{"compound": "ordered In₀.₅Ga₀.₅P₀.₈₇₅As₀.₁₂₅", "space_group": "No. 8", "method": "PBEsol", "bulk modulus [GPa]": 72}
{"compound": "Ag1 Au1 Cs2 Te2 (11-20)", "space_group": "No. 187", "system": "film thickness 9.5 Å", "method": "LDA", "ionization energy [eV]": 4.21}
{"compound": "GaBNP", "space_group": "P3m1", "system": "neutral B-on-Ga antisite, 36-atom cell, from the pure elements", "method": "SevenNet-0 (machine-learned potential)", "formation energy [eV]": -0.08}
{"compound": "Al8 Ca1 Mg3", "space_group": "No. 156", "system": "neutral Al vacancy (V_Al) (site 4 of 4), 36-atom host supercell, chemical potentials taken from the elemental phases", "method": "PBEsol", "formation energy [eV]": 0.63}
{"compound": "Ga13 Mg3", "space_group": "No. 38", "system": "neutral Ga vacancy (V_Ga) (site 1 of 7), 32-atom supercell, Mg-rich conditions", "method": "MACE-MPA-0 (machine-learned potential)", "formation energy [eV]": 0.25}
{"compound": "Ca1 K8 Se9", "space_group": "No. 1", "system": "short dopant–dopant distance", "method": "HSE06", "remark": "doubtful: it includes the strain energy of another functional's geometry", "interaction energy of the pair (negative for attraction) [eV]": 0.018}
{"compound": "ordered In₀.₂₅Ga₀.₇₅As", "space_group": "No. 156", "system": "neutral antisite In on the As sublattice (In_As) (site 2 of 4), 32-atom host supercell", "method": "r²SCAN", "mean outward shift of the defect site's first shell of neighbours [Å]": 0.116, "largest shift of a host atom [Å]": 0.209}
{"compound": "Al4 Ni3 Ru1", "space_group": "No. 123", "system": "Pt on the Ni site (Pt_Ni) (next to 8 Al and 6 Ni), 1 of 12 replaced", "method": "BEEF-vdW", "remark": "doubtful: it includes the strain energy of another functional's geometry", "substitution energy [eV]": -0.55}